1. MnAl12 (Im-3): PBEsol computed electronic band gap 0.0 eV
2. Zn3V2O8 (trizinc divanadate) (P-1, triclinic): r2SCAN ΔH_f -2.1 eV/atom
3. Cd3Ga3Sb3SeS2 (Cm, monoclinic): PBEsol ΔH_f -0.4 eV/atom
4. CaIrGaAl (R3m): r2SCAN a 4.290 angstrom, unit cell dimension c 15.73 angstrom, D_calc 6.535 g/cm^3, average nearest-neighbor distance ⟨d_NN⟩ 2.632 angstrom
5. ZrSi3CGe3 (Pmm2, orthorhombic): r2SCAN D_calc 4.290 g/cm^3, average nearest-neighbor distance ⟨d_NN⟩ 2.186 angstrom, a 3.885 angstrom, b-axis lattice constant 7.178 angstrom, unit cell dimension c 5.626 angstrom, average nearest-neighbor distance at the 4-coordinate Zr site 2.450 angstrom
6. ZnAs2 (zinc diarsenide) (I4122, tetragonal): HSE06 computed electronic band gap 1.1 eV; vs lab value: ZnAs2 (P21/c): band gap = 0.9 eV (298 K)
7. TlAuI2 (C2/m, monoclinic), +1% uniaxial strain along [001]: PBEsol lowest zone-center optical phonon frequency (negative if imaginary) 28.15 cm-1, direction-averaged optical dielectric constant 6.440, long-wavelength refractive index n_∞ averaged over polarisation directions 2.538
8. TiFeNiAl (F-43m, cubic): LDA mean atomic volume 12 Å³/atom